First-principles data

PbTi2O5 in C2, no. 5 was studied in r2SCAN+rVV10 (remark: doubtful), where its hole mass (harmonic mean over directions) equals 2.074 m_e.
Mg6S5 in C2/m was studied in optB88-vdW, where its hole mass (harmonic mean over directions) equals 0.585 m_e.
Mg2HgZn2S5 in R3m, no. 160 was studied in AM05, where its hole mass (harmonic mean over directions) equals 0.466 m_e.
SrTaNO2 in Ima2, no. 46 was studied in DFT (LDA), where its hole mass (harmonic mean over directions) equals 0.452 m_e.
Within vdW-DF, PbGe3O8 in Cmmm, no. 65 (remark: doubtful: the gap is so narrow that the bands may be inverted) is found to have a hole mass (harmonic mean over directions) of 1.540 m_e.
BeCdSi2As4 in I-4 was studied in DFT (LDA), where its hole mass (harmonic mean over directions) equals 0.195 m_e.
Within DFT (r2SCAN), Ca2ZnWO6 in I4/m, no. 87 is found to have a hole mass (harmonic mean over directions) of 0.739 m_e.
Ag3AsS4 in I-42m, no. 121 was studied in r2SCAN+D4+SOC (remark: doubtful), where its hole mass (harmonic mean over directions) equals 0.891 m_e.
Within OFR2, Cs2Cd2OSe2 in C2/m is found to have a hole mass (harmonic mean over directions) of 0.701 m_e.
Br4ICl3 in Imm2, no. 44 was studied in HSE06+D3(BJ) (remark: doubtful: it relaxed to a cell whose proportions differ from the given one's by over 8%), where its hole mass (harmonic mean over directions) equals 1.425 m_e, its highest zone-centre vibration of the computed cell equals 296.1 cm⁻¹ and its energy of mixing from BrCl and BrI in the Cmcm structure equals -17.46 meV/atom.
Within mBJ, Sn2HfSiO8 in C2/m, no. 12 is found to have a hole mass (harmonic mean over directions) of 2.005 m_e.
CuAgAl2Br8 in C2 was studied in mBEEF (remark: doubtful), where its hole mass (harmonic mean over directions) equals 6.192 m_e.
BaHfAs2O8 in C2/m, no. 12 was studied in DFT (r2SCAN) (remark: doubtful), where its hole mass (harmonic mean over directions) equals 3.653 m_e.
Within r2SCAN+D3(BJ), La4Sb2S3 in P-3m1, no. 164 is found to have a hole mass (harmonic mean over directions) of 0.492 m_e.
Within PBEsol+U, BeZn2CdSe4 in P-42m, no. 111 is found to have a hole mass (harmonic mean over directions) of 0.272 m_e.
Within TPSS, GaAl2As3 in P31m is found to have a hole mass (harmonic mean over directions) of 0.240 m_e.
Within SCAN, LaAlSb2S6 in R3m, no. 160 is found to have a hole mass (harmonic mean over directions) of 2.102 m_e.
Within DFT (LDA), GaAl2BN4 in Pm, no. 6 (remark: doubtful) is found to have a hole mass (harmonic mean over directions) of 0.803 m_e.
Within mTASK, Rb2PbZnF6 in Fm-3m, no. 225 is found to have a hole mass (harmonic mean over directions) of 0.824 m_e.
Within DFT (r2SCAN), Sr3CdIn6O12Te in R3m, no. 160 (remark: doubtful) is found to have a hole mass (harmonic mean over directions) of 8.143 m_e.
Within DFT-PBEsol, RbHSe in P21/m is found to have a hole mass (harmonic mean over directions) of 0.792 m_e.
LiMgTlO3 in Imm2, no. 44 was studied in DFT-PBEsol (remark: doubtful), where its hole mass (harmonic mean over directions) equals 1.765 m_e.
Within DFT-PBEsol, Mg2LaCdP3 in P63/mmc is found to have a hole mass (harmonic mean over directions) of 0.215 m_e, a shear modulus (Hill average) of 33.81 GPa, a Young's modulus (Hill average) of 86.52 GPa, an elastic constant C11 of 130.5 GPa and an elastic constant C12 of 49.70 GPa.
BaSrSn2S6 in Amm2, no. 38 was studied in DFT (r2SCAN), where its hole mass (harmonic mean over directions) equals 0.593 m_e.